Simulation summary

crystal	system	method	remark	result
formation of CH3CHOH* and H* from CH3CH2OH* on the Ru(0001) slab with Cp preadsorbed at a surface density of 1.9 nm⁻²	1.59 nm² cell	RPBE//rev-vdW-DF2	not checked against measurements	reaction energy (each species adsorbed separately) 0.11 eV
Y:HfO2 in the antipolar Pbca phase, 6.25 cation% Y, with compensating V_O on 1.56% of O sites	clamped to the polar phase's (001) plane at -2% biaxial strain, in its own lowest orientation, one quasi-random Hf30Y2O63 cell	PBEsol	not checked against measurements	shortest edge of the pseudocubic cell 4.932 Å; middle edge of the pseudocubic cell 5.136 Å; longest edge of the pseudocubic cell 5.247 Å
Si0.5Ge0.5(100)-(2×1), with one Cl on each dimer atom	one impact of a neutral 50 eV Ar atom, incident along the normal, on a line that passes 1.58 Å from Cl 1.9 Å above the top and 1.82 Å from Si 2.5 Å below the top, slab at 0 K	r²SCAN molecular dynamics	one trajectory, not a mean	closest approach of the projectile to any Cl atom 1.82 Å; closest approach of the projectile to any Ge atom 1.49 Å; closest approach of the projectile to any Si atom 1.89 Å; greatest recoil energy of any of the slab's Si atoms 5.37 eV; greatest recoil energy of any of the slab's Ge atoms 15.08 eV; greatest recoil energy of any of the slab's Cl atoms 4.95 eV
bilayer of PtSSe (Se-Pt-S from the bottom) on H-MoTe2 midway between AbA BcA and AbA CaB stacking	sites lettered from the bottom, anions in capitals, strained to a common lattice	rev-vdW-DF2	not checked against measurements	electrostatic potential step (vacuum above minus below) -863.2 mV
chlorine transfer from adsorbed SiClCH3 to the Si-terminated HfSi(210) surface (b < c < a setting) to form adsorbed SiCH3	-	harmonic transition-state theory on r²SCAN+rVV10//rev-vdW-DF2	the same calculation in rev-vdW-DF2 missed its lab check on barriers; the saddle has no imaginary mode on a rigid slab	log10 of the forward rate constant in s⁻¹ (200 °C) 12.0; log10 of the forward rate constant in s⁻¹ (300 °C) 12.1; log10 of the forward rate constant in s⁻¹ (400 °C) 12.2; log10 of the backward rate constant in s⁻¹ (300 °C, per site at unit coverages) 12.0
O vacancy near the interface of HfO2/SiO2 on Si(001) (model 2)	3.1 Å into the amorphous HfO2 from interface 3, the second interface of SiO2 with HfO2, at a site bonded to 3 Hf	HSE06	one site in one model	net spin moment (charge state +2) 0.00 μB; shortest distance across the vacancy, Hf-Hf (charge state +2) 3.20 Å
fluorinated α-Al2O3(0001), with 10.2 F per nm²	ligand transfer F* + Zn(CH3)2 → CH3* + ZnF(CH3), which hands CH3 to a top Al atom (originally bonded to 2 O and 2 F), 1.37 nm² cell	ωB97M-V//r²SCAN+rVV10	not checked against measurements; the starting site has a lower form	energy of the most strongly bound state found (relative to the separated reactants) -1.32 eV; reaction energy (from the most strongly bound state found to the separated products) 1.85 eV
Ga dangling bond (backed by three N) with Si in place of the Ga near the interface of HfO2 on GaN(0001)	0.7 Å into the GaN from interface 1, the Ga face, (0001), of GaN against HfO2	HISS	one site in one model; a hybrid's energy for a metal is a doubtful reference; not checked against measurements	passivation reaction energy (negative if exothermic) exchanging atoms with Si and α-Ga (Fermi level at mid-gap of GaN) -0.35 eV